BaPbHf₂Se₂S₄ (space group Pmn2₁) was studied in HSEsol, where its net magnetic moment μ equals 0.0 μB per atom.
Ba15O14 (space group P-3m1) was studied in optB86b-vdW, where its net magnetic moment μ equals 0.0 μB per atom.
RuSe (space group P63/mmc) was studied in r2SCAN, where its net magnetic moment μ equals 0.0 μB per atom.
SbAsSe₃ (space group P2₁/c) was studied in r2SCAN, where its net magnetic moment μ equals 0.0 μB per atom.
Within PBEsol, In₁₁S₁₆ (space group C2/m) is found to have a net magnetic moment μ of 0.0 μB per atom.
FeCrO2(OH)2 (space group R3m) was studied in r2SCAN+rVV10, where its net magnetic moment μ equals 0.0 μB per atom.
Within r2SCAN, Ba₂LaAuO₄(O₂) (space group Pmc2₁) is found to have a net magnetic moment μ of 0.0 μB per atom.
Cs₄BaSr₃As₄O₁₂ (space group P3) was studied in r2SCAN, where its net magnetic moment μ equals 0.0 μB per atom.
MgZn₄O₅ (space group I-4) was studied in r2SCAN, where its net magnetic moment μ equals 0.0 μB per atom.
Within r2SCAN, SrNbO₃ (space group Pnma) is found to have a net magnetic moment μ of 0.0 μB per atom.
Within HSE06+D3, GeSbTe₃ (space group C2/m) is found to have a net magnetic moment μ of 0.0 μB per atom.
Within r2SCAN, YbNi₃ (space group R-3m) (remark: the magnetic order is undecided) is found to have a net magnetic moment μ of 0.3 μB per atom. Experimentally, it has a saturation moment per atom of 0.5 μB (probably not fully saturated).
CdSbAs (space group Pna21) was studied in r2SCAN, where its net magnetic moment μ equals 0.0 μB per atom.
In₆WO₁₂ (space group R-3) was studied in r2SCAN, where its net magnetic moment μ equals 0.0 μB per atom.
Zr3Ag (space group Fm-3m) was studied in r2SCAN+rVV10, where its net magnetic moment μ equals 0.0 μB per atom.
Within r2SCAN, γ-GeSi₂N₄ is found to have a net magnetic moment μ of 0.0 μB per atom.
Within r2SCAN, MgGa₂HfN₄ (space group R-3m) is found to have a net magnetic moment μ of 0.0 μB per atom.
Within HSE06, K₂Zn₃SnP₄ (space group Cm) is found to have a net magnetic moment μ of 0.0 μB per atom.
Within r2SCAN, Re₄Al₃ (space group R-3) is found to have a net magnetic moment μ of 0.0 μB per atom.
Within r2SCAN+rVV10, InPbBi (space group P6₃mc) is found to have a net magnetic moment μ of 0.0 μB per atom.
Ca₃Hf₂N₄ (space group P-3m1) was studied in r2SCAN, where its net magnetic moment μ equals 0.0 μB per atom.
Within r2SCAN, FeRuSi₄ (space group Cmce) is found to have a net magnetic moment μ of 0.0 μB per atom.
MgNi (space group P4/mmm) was studied in r2SCAN, where its net magnetic moment μ equals 0.0 μB per atom.
LiTl₂MoF₆ (space group Fm-3m) was studied in r2SCAN+U (remark: the magnetic order is undecided), where its net magnetic moment μ equals 0.3 μB per atom.
Mg₂Zn₅Al₂O₁₄H₁₄Br₄Cl₂F₄ (space group P1) was studied in r2SCAN+rVV10, where its net magnetic moment μ equals 0.0 μB per atom.
Within r2SCAN+rVV10, (NF3)(CF4) (space group P21/m) is found to have a net magnetic moment μ of 0.0 μB per atom.
Within r2SCAN+rVV10, Y₃Pd₇Au₂ (space group Cmmm) is found to have a net magnetic moment μ of 0.0 μB per atom.
KRhTe₂ (space group R-3m) was studied in r2SCAN+rVV10, where its net magnetic moment μ equals 0.0 μB per atom.
Within r2SCAN+U, Mn3Nb6O11 (space group P-3m1) (remark: the magnetic order is undecided) is found to have a net magnetic moment μ of 0.0 μB per atom.
CsHfZr₃As₂Te₄ (space group Pm) was studied in r2SCAN, where its net magnetic moment μ equals 0.0 μB per atom.
La₂TiO₅ (space group P2₁/c) was studied in PBEsol, where its net magnetic moment μ equals 0.0 μB per atom.
La3Au3BiSb3 (space group R3c) was studied in HSE06, where its net magnetic moment μ equals 0.0 μB per atom.